Calculated properties

When one impact of a neutral 15 eV He atom on clean W(100) surface (incident along the normal, on a line that passes 1.27 Å from W at the top and 1.01 Å from W 1.5 Å below the top, slab at 0 K, depths below the host's highest atom, negative above it) is calculated with r2SCAN molecular dynamics (remark: one trajectory, not a mean), the gain in potential energy (at 0.5 fs) is 0.04 eV, the gain in potential energy (at 2.9 fs) is 0.15 eV, the gain in potential energy (at 5.3 fs) is 0.45 eV, the gain in potential energy (at 7.8 fs) is 1.24 eV, the gain in potential energy (at 10.4 fs) is 4.19 eV and the gain in potential energy (at 13.5 fs) is 5.93 eV. We ran DFT (PBEsol) on the band of the bend of OH bonded to two Al and Hf (the lower in wavenumber of 2 such; one mode per cell) at the reacting site after the step O-H* + HfI4 → O-HfI3* + HI on hydroxylated α-Al2O3(0001) slab bearing 15.3 bridging OH per square nanometer of surface (1.4 nm² cell) (remark: such values missed their lab check in r2SCAN+rVV10; the product may have lower forms) and found that its harmonic wavenumber is 1061 cm-1. When the intrinsic stacking fault (ISF) on (111) in AlSb (F-43m) (under 3% compressive strain along the plane's normal, counting the work against that constant stress) is calculated with r2SCAN meta-GGA, the expansion normal to the fault is 0.046 Å and the step in an electron's potential energy across the fault (going towards the cation face) is 0.008 eV. When the extrinsic (extra-plane) stacking fault on (111) in GaSb (F-43m) is calculated with r2SCAN meta-GGA (remark: not checked against measurements), the fault energy is 46.3 mJ/m² and the fault energy before relaxation is 48.0 mJ/m². We ran LDA on rescaled PBEsol geometries on a surface step running in the [011] direction on the (100) facet with aluminum termination of NiAl (Pm-3m) (unreconstructed, one layer high, from the vicinal (2 -1 1) surface with terraces 4.0 Å wide, third lowest-energy edge termination in PBEsol at midway chemical potentials, whose least coordinated atom is Al with 4 neighbours, with 1 more Al atom per period than the crystal and its terraces would have) (remark: such dipoles came out smaller than the few measured ones) and found that its step dipole moment per period (positive if it lowers the work function) is -0.205 D. We ran r2SCAN+rVV10 on the etch step (*N)2(*NH)SiF + H2O(g) → (*N)2SiF(OH)···*NH2 (H2O adding across the Si-N back bond (to *NH)) on β-Si3N4(0001) surface with 6.0 NH2 and 6.0 NH groups per nm² (1.50 nm² cell) (remark: this method missed its lab check on barriers) and found that its activation barrier (from the adsorbed state) is 1.65 eV, its transition-state energy (relative to the separated reactants) is 1.21 eV and its reverse barrier is 0.67 eV. When an isolated pair of neutral Kr and Ru atoms (lowest electronic state found, relative to the separate atoms) is calculated with scalar-relativistic CCSD(T) (remark: not checked against measurements; less sure, as one determinant describes the pair poorly), the interaction energy (2.2 Å apart) is 1.330 eV. When polar orthorhombic (Pca21) ZrO2 (stress-free) is calculated with r2SCAN+rVV10, the density is 6.037 g/cm³ and the effective polar phonon frequency is 307 cm-1. When the decomposition of chemisorbed or physisorbed SiHCH2CHCH2 to surface-bound SiCH2CHCH2 and H on Co/Si-terminated CoSi(100) is calculated with r2SCAN+rVV10//rev-vdW-DF2 (remark: the same calculation in rev-vdW-DF2 missed its lab check; the slab's lower magnetic state isn't used), the activation barrier from the adsorbed reactant is 0.34 eV. We ran ωB97M-V/SMD//B3LYP-D4 with no outer waters on [Cu(C2H4N4)(H2O)2]⁺ dissolved in water (T-shaped, singlet, ligand bound by 1 ring N, protonated at ring N; ligand, in any protonation state: 3-amino-1,2,4-triazole) and found that its intrinsic atomic orbital charge on Cu is 0.72 e, its intrinsic atomic orbital charge on the 3-amino-1,2,4-triazole ligand is 0.12 e, its mean intrinsic atomic orbital charge per water ligand is 0.08 e and its intrinsic atomic orbital charge on the most positive H is 0.442 e. When a free-standing (10-10) film of 6 cation layers cut from wurtzite (P63mc) ZnO (2×1 cell, with 5 H2O taken up on each face per 34 Å² cell) is calculated with r2SCAN on r2SCAN+rVV10 geometries (remark: not checked against measurements; some molecules are loosely bound and turn easily; sensitive to the arrangement of H), the magnitude of the difference between its faces' vacuum levels is 0.01 eV. We ran optB88-vdW//rev-vdW-DF2 on the reaction cyclo[C(CH3)(O)CHCHCHCH]* → CH3C(O)CHCHCHCH* on Rh(111) (remark: not checked against measurements) and found that its reaction energy (each species adsorbed separately) is -0.37 eV. When LaAlO3 (perovskite) ((001) film at -1% biaxial strain, space group I4/mcm) is calculated with DD-PBE0 on r2SCAN+rVV10 geometries (remark: not checked against measurements), the theoretical band gap is 5.19 eV. When a neutral O atom on N's site in bare GaN (10-10) slab subjected to +3.0% in-plane strain (1.40 nm² cell) is calculated with rev-vdW-DF2//r2SCAN+rVV10 (remark: r2SCAN+rVV10 missed its lab check; includes a rearrangement of the surface; may include the trapping of the dopant's carrier), the segregation energy from the sixth atomic layer to the fourth atomic layer (negative if favourable) is 0.06 eV. We ran HSE06//r2SCAN+rVV10 on the reaction 1/2 Cl2(g) → Cl(surface) on InP(110) + 2.7 Cl/nm² (adsorbed on the bare surface) (1.47 nm² cell) (remark: r2SCAN+rVV10 missed its lab check on metals; a rebuilt layer, which a real surface needn't reach) and found that its mean reaction energy (from zero up to this coverage) is -1.63 eV and its mean reaction energy (from 1.4 per nm² up to this coverage) is -1.78 eV. We ran HISS on near-interfacial V_O defect with one H atom added, a-Al2O3 on a-In3GaZn2O8 (2.6 Å into the amorphous In3GaZn2O8 from interface 1) (remark: one site in one model; the glass itself may hold the carrier; the passivant doesn't stay bonded at the defect; includes a wider rearrangement of the stack; its depth differs with its charge; the same calculation in HSE06 missed its lab check) and found that its transition level above valence band of amorphous In3GaZn2O8 (+3/+1) is 2.97 eV.